Computed values

Crystal	Space group	Theory	Result
Y10Mg3Ru	P63/mmc	r²SCAN	zz component of the Mg electric-field-gradient tensor in its principal axis system -0.38 ×10²¹ V/m²; η_Q(Mg) 0.12; absolute value of eQV_zz/h at the magnesium nucleus 1.83 MHz; position of the highest-frequency peak in the magnesium NQR spectrum 0.549 MHz; zz component of the Ru electric-field-gradient tensor in its principal axis system 10.2 ×10²¹ V/m²; η_Q(Ru) 0.07
HgOsO4	C2/c	r²SCAN+rVV10	zz component of the Hg electric-field-gradient tensor in its principal axis system -37.2 ×10²¹ V/m²; η_Q(Hg) 0.14; absolute value of eQV_zz/h at the mercury nucleus 348 MHz; position of the highest-frequency peak in the mercury NQR spectrum 175 MHz; zz component of the Os electric-field-gradient tensor in its principal axis system 5.54 ×10²¹ V/m²; η_Q(Os) 0.76
Pt2FeAl	Pmmm	r²SCAN	zz component of the Pt electric-field-gradient tensor in its principal axis system 12.0 ×10²¹ V/m²; η_Q(Pt) 0.25
Au3In3Sb	R-3	r²SCAN	zz component of the Au electric-field-gradient tensor in its principal axis system 7.88 ×10²¹ V/m²; η_Q(Au) 0.76; absolute value of eQV_zz/h at the gold nucleus 104 MHz; position of the highest-frequency peak in the gold NQR spectrum 56.9 MHz
C12H8Hg2I4N6	P-1	r²SCAN+rVV10	zz component of the Hg electric-field-gradient tensor in its principal axis system -27.0 ×10²¹ V/m²; η_Q(Hg) 0.71; absolute value of eQV_zz/h at the mercury nucleus 253 MHz; position of the highest-frequency peak in the mercury NQR spectrum 137 MHz
Fr3IrF6	C2/m	r²SCAN	zz component of the Ir electric-field-gradient tensor in its principal axis system -0.70 ×10²¹ V/m²; η_Q(Ir) 0.31; absolute value of eQV_zz/h at the iridium nucleus 13.7 MHz; position of the highest-frequency peak in the iridium NQR spectrum 6.97 MHz
SrPbHgCl6	P-31c	r²SCAN+rVV10	zz component of the Hg electric-field-gradient tensor in its principal axis system 0.072 ×10²¹ V/m²; η_Q(Hg) 0.00; absolute value of eQV_zz/h at the mercury nucleus 0.671 MHz; position of the highest-frequency peak in the mercury NQR spectrum 0.335 MHz
CoIr2Ga3	P4/mmm	r²SCAN	zz component of the Ir electric-field-gradient tensor in its principal axis system 2.68 ×10²¹ V/m²; η_Q(Ir) 0.00
Ti3Co2Pt	P4/mmm	r²SCAN	zz component of the Pt electric-field-gradient tensor in its principal axis system -18.6 ×10²¹ V/m²; η_Q(Pt) 0.00
Ti2IrPd5	Pbam	r²SCAN	zz component of the Ir electric-field-gradient tensor in its principal axis system -11.4 ×10²¹ V/m²; η_Q(Ir) 0.24
Eu2MgIrO6	P21/c	r²SCAN	zz component of the Ir electric-field-gradient tensor in its principal axis system 8.01 ×10²¹ V/m²; η_Q(Ir) 0.84
Sc3Rh2IrSn3	P-62m	r²SCAN	zz component of the Ir electric-field-gradient tensor in its principal axis system 24.9 ×10²¹ V/m²; η_Q(Ir) 0.00; absolute value of eQV_zz/h at the iridium nucleus 492 MHz; position of the highest-frequency peak in the iridium NQR spectrum 246 MHz
SrPt3Ge2	P6/mmm	r²SCAN	zz component of the Pt electric-field-gradient tensor in its principal axis system -4.19 ×10²¹ V/m²; η_Q(Pt) 0.60
BaSr2LaRh	P4/mmm	r²SCAN	zz component of the Ba electric-field-gradient tensor in its principal axis system 0.39 ×10²¹ V/m²; η_Q(Ba) 0.00; absolute value of eQV_zz/h at the barium nucleus 2.20 MHz; position of the highest-frequency peak in the barium NQR spectrum 1.10 MHz
PtAgBi6	R-3	r²SCAN+rVV10	zz component of the Pt electric-field-gradient tensor in its principal axis system 1.78 ×10²¹ V/m²; η_Q(Pt) 0.00
Y2Ir	Pnma	r²SCAN	zz component of the Ir electric-field-gradient tensor in its principal axis system 9.14 ×10²¹ V/m²; η_Q(Ir) 0.14; absolute value of eQV_zz/h at the iridium nucleus 180 MHz; position of the highest-frequency peak in the iridium NQR spectrum 90.4 MHz
Hg2SeS	I-42d	r²SCAN+rVV10	zz component of the Hg electric-field-gradient tensor in its principal axis system -3.19 ×10²¹ V/m²; η_Q(Hg) 0.95; absolute value of eQV_zz/h at the mercury nucleus 29.8 MHz; position of the highest-frequency peak in the mercury NQR spectrum 17.0 MHz
Ba4PtGa3	Pmm2	r²SCAN	zz component of the Pt electric-field-gradient tensor in its principal axis system -16.1 ×10²¹ V/m²; η_Q(Pt) 0.12
Zr2AuZn3	Fmmm	r²SCAN	zz component of the Au electric-field-gradient tensor in its principal axis system 28.7 ×10²¹ V/m²; η_Q(Au) 0.07; absolute value of eQV_zz/h at the gold nucleus 379 MHz; position of the highest-frequency peak in the gold NQR spectrum 190 MHz
NiAuZn6	P4/mmm	r²SCAN	zz component of the Au electric-field-gradient tensor in its principal axis system 0.46 ×10²¹ V/m²; η_Q(Au) 0.00; absolute value of eQV_zz/h at the gold nucleus 6.11 MHz; position of the highest-frequency peak in the gold NQR spectrum 3.05 MHz
GdCoOsSi2	I-4m2	r²SCAN	zz component of the Os electric-field-gradient tensor in its principal axis system 4.88 ×10²¹ V/m²; η_Q(Os) 0.01; absolute value of eQV_zz/h at the osmium nucleus 101 MHz; position of the highest-frequency peak in the osmium NQR spectrum 50.7 MHz
Hf4PdAu	P4/mmm	r²SCAN	zz component of the Au electric-field-gradient tensor in its principal axis system -22.2 ×10²¹ V/m²; η_Q(Au) 0.00
MnNiIr2	P4/mmm	r²SCAN	zz component of the Ir electric-field-gradient tensor in its principal axis system 8.80 ×10²¹ V/m²; η_Q(Ir) 0.07; absolute value of eQV_zz/h at the iridium nucleus 174 MHz; position of the highest-frequency peak in the iridium NQR spectrum 86.9 MHz
Ba2Pd6AuB	R-3m	r²SCAN	zz component of the Ba electric-field-gradient tensor in its principal axis system -0.16 ×10²¹ V/m²; absolute value of eQV_zz/h at the barium nucleus 0.887 MHz; position of the highest-frequency peak in the barium NQR spectrum 0.444 MHz
HfZr2Pt2	P4/mbm	r²SCAN	zz component of the Pt electric-field-gradient tensor in its principal axis system 39.9 ×10²¹ V/m²; η_Q(Pt) 0.11
Y6IrSn2	P-62m	r²SCAN	zz component of the Ir electric-field-gradient tensor in its principal axis system 18.7 ×10²¹ V/m²; η_Q(Ir) 0.00; absolute value of eQV_zz/h at the iridium nucleus 369 MHz; position of the highest-frequency peak in the iridium NQR spectrum 185 MHz
Sr3PdPt6B2	R-3m	r²SCAN	zz component of the Pt electric-field-gradient tensor in its principal axis system -20.3 ×10²¹ V/m²; η_Q(Pt) 0.61
PdPtCuAu	P4mm	r²SCAN	zz component of the Pt electric-field-gradient tensor in its principal axis system -2.21 ×10²¹ V/m²; η_Q(Pt) 0.00
Ag2Au	I4/mmm	r²SCAN	zz component of the Au electric-field-gradient tensor in its principal axis system 5.06 ×10²¹ V/m²; η_Q(Au) 0.00; absolute value of eQV_zz/h at the gold nucleus 66.9 MHz; position of the highest-frequency peak in the gold NQR spectrum 33.4 MHz
WPd4Pt	P2/m	r²SCAN	zz component of the Pt electric-field-gradient tensor in its principal axis system 5.80 ×10²¹ V/m²; η_Q(Pt) 0.55
TaAgAu2	R3m	r²SCAN	zz component of the Ag electric-field-gradient tensor in its principal axis system -0.03 ×10²¹ V/m²
CaIrBi2	P4/nmm	r²SCAN+rVV10	zz component of the Ir electric-field-gradient tensor in its principal axis system -6.34 ×10²¹ V/m²; η_Q(Ir) 0.00